Calculations on Ta3MoC4 (Pm-3m, #221) with r2SCAN meta-GGA yield an average volume per atom of 10.9 Å³ per atom.